r2SCAN+rVV10 predicts that the orthorhombic Cr3C2(001)/body-centered cubic W(110) interface has a work of separation of 5.88 J/m², a shortest distance across of 2.23 Å and a contact potential of -0.228 eV.
r2SCAN+rVV10 gives In(101)/β-gallia-structured Ga2O3(100) (remark: this method failed a lab check: a work of adhesion's change between two substrates) a work of separation of 0.410 J/m², a work of adhesion (at most twice the metal's surface energy) of 0.413 J/m² and a contact angle of 102 degrees.
r2SCAN+rVV10 predicts that Pm-3m K3AuO(110) on Cc Cu2SnS3(010) has a work of separation of 1.09 J/m², a shortest distance across of 1.95 Å and an interface dipole of -3.15 eV.
r2SCAN+rVV10 gives the cubic CdTe(100)/cubic CaSe(100) interface a work of separation of 0.390 J/m², a shortest distance across of 2.73 Å and an interface dipole of 0.973 eV.
r2SCAN+rVV10 predicts that P63/mmc Mg(0001) on Pmmn RuB2(110), fit 3 has a work of separation of 2.63 J/m², a shortest distance across of 2.37 Å and a contact potential of -1.49 eV.
r2SCAN+rVV10 gives Pd(111) on YAlO3(001) (orthorhombic perovskite structure) (remark: this method failed a lab check: a work of adhesion's change between two substrates) a work of separation of 1.50 J/m², a work of adhesion (at most twice the metal's surface energy) of 1.50 J/m² and a contact angle of 102 degrees.
r2SCAN+rVV10 predicts that R-3c Fe2O3(0001) on F-43m InP(111)A, fit 2 has a work of separation of 1.41 J/m², a shortest distance across of 2.28 Å and an interface dipole of -1.50 eV.
r2SCAN+rVV10 predicts that C2 Ni5Ge3(001) on P63mc GaN(10-10) (remark: this method failed a lab check: work of separation) has a work of separation of 2.26 J/m².